r2SCAN+rVV10 gives P63/mmc Zn(0001) on Fm-3m Rh(111) a separation work of 4.05 J/m², a shortest interatomic distance across the interface of 2.59 Å and a work function difference (film minus the substrate) of -0.901 eV. r2SCAN+rVV10 gives a Na₂PtO₂(011) [Immm]/Zn₂SnO₄(101) [Imma] [spinel (111)] stack a separation work of 1.74 J/m², a shortest interatomic distance across the interface of 1.93 Å and a dipole potential step across the interface of -1.50 eV. r2SCAN+rVV10 gives Fd-3m LaRu2(110) on F-43m GaSb(110) (remark: this method failed a lab check: work of separation) a separation work of 2.32 J/m². r2SCAN+rVV10 predicts that an Al(100) [Fm3̄m]/Sb₂S₃(100) [Pnma] stack (remark: this method failed a lab check: work of separation) has a separation work of 0.935 J/m². r2SCAN+rVV10 predicts that a Rb₂O(110) [Fm3̄m]/CuGaSe₂(110) [I4̄2d] stack has a separation work of 1.23 J/m², a shortest interatomic distance across the interface of 1.78 Å and a dipole potential step across the interface of -3.17 eV. r2SCAN+rVV10 predicts that a MgBr₂(0001) [P3̄m1]/ScAlN₂(010) [Pmc2₁] [wurtzite (10-10)] stack has a separation work of 0.365 J/m², a shortest interatomic distance across the interface of 3.20 Å and a dipole potential step across the interface of -0.501 eV. r2SCAN+rVV10 predicts that a Cu(100) [Fm3̄m]/HfZrO₄(001) [P2₁] [ferroelectric hafnia (100)] stack (remark: this method failed a lab check: work of separation) has a separation work of 1.16 J/m². r2SCAN+rVV10 predicts that a Zr(0001) [P6₃/mmc]/Sb₂Se₃(100) [Pnma] stack (remark: this method failed a lab check: work of separation) has a separation work of 2.75 J/m². r2SCAN+rVV10 predicts that a Zr₂Se(100) [Pnnm]/TiAl₃(112) [I4/mmm] stack has a separation work of 1.80 J/m², a shortest interatomic distance across the interface of 2.51 Å and a work function difference (film minus the substrate) of -0.251 eV. r2SCAN+rVV10 predicts that a TbAs(100) [Fm3̄m]/Au(111) [Fm3̄m] stack, coincidence cell 3 has a separation work of 1.60 J/m², a shortest interatomic distance across the interface of 2.60 Å and a work function difference (film minus the substrate) of -1.30 eV. r2SCAN+rVV10 gives C2/m SrBi2O4(100) on P42/mnm MgF2(110) a separation work of 0.407 J/m², a shortest interatomic distance across the interface of 2.08 Å and a dipole potential step across the interface of -1.75 eV. r2SCAN+rVV10 predicts that Fm-3m RbF(100) on Cm InGa3N4(010) [wurtzite (11-20)] has a separation work of 0.852 J/m², a shortest interatomic distance across the interface of 2.04 Å and a dipole potential step across the interface of -3.97 eV. r2SCAN+rVV10 predicts that an In(101) [I4/mmm]/Ni₂In₃(0001) [P3̄m1] stack has a separation work of 1.58 J/m², a shortest interatomic distance across the interface of 2.65 Å and a work function difference (film minus the substrate) of -0.333 eV. r2SCAN+rVV10 predicts that a BeSe(111)A [F4̄3m]/Ge(111) [Fd3̄m] stack, coincidence cell 4 has a separation work of 1.00 J/m², a shortest interatomic distance across the interface of 2.34 Å and a dipole potential step across the interface of -1.32 eV. r2SCAN+rVV10 predicts that R-3m RbTmS2(0001) on F-43m GaAs(111)B has a separation work of 0.602 J/m², a shortest interatomic distance across the interface of 2.23 Å and a dipole potential step across the interface of -4.87 eV. r2SCAN+rVV10 gives a Rb₂PtS₂(011) [Immm]/MgCN₂(011̄2) [R3̄m] stack a separation work of 0.344 J/m², a shortest interatomic distance across the interface of 2.99 Å and a dipole potential step across the interface of -0.803 eV.